DFT results

compound  space group  system  functional  remark  result
gas-phase dissociative electron attachment e⁻ + Te(SiMe3)Cl → TeCl⁻ + SiMe3  -  -  r2SCAN-D4//ωB97X-D3(BJ)  not checked against measurements  0 K thermochemical limit for the reaction 0.47 eV
aqueous conversion of [Fe(NH2OH)(H2O)5]²⁺ (octahedral, quintet, ligand bound by 1 O on N, protonated at amine N) to [Fe(NH2OH)(H2O)4]²⁺ (trigonal bipyramidal, quintet, ligand bound by 1 O on N, protonated at amine N)  -  balanced by liquid water; ligand, in any protonation state: hydroxylamine  ωB97M-V/SMD//B3LYP-D4 with no outer waters  not checked against measurements  standard free energy change ΔG° at 25 °C 13.0 kJ mol⁻¹
amorphous SiO2 with 4.1 OH groups/nm²  -  reacted Mo(NtBu)2(NMe2)2 (turned into C12H31MoN4 (with H from the slab, on O)), θ = 0.34 nm⁻²  r2SCAN on r2SCAN+rVV10 geometries  one small patch, and a learned potential made the glass; the surface is metastable, as it has a lower form; other products may be lower  vacuum level with the adsorbate relative to that of the adsorbate-free surface -0.35 eV
Al1 N2 Ti1  I41/amd  Mn diffusion by exchange with a vacancy, ordered compound, not a random alloy, X_N–V_N pair (X = migrating atom)  optB86b-vdW on r2SCAN geometries  not checked against measurements  solute–vacancy binding energy (positive = attractive) 0.80 eV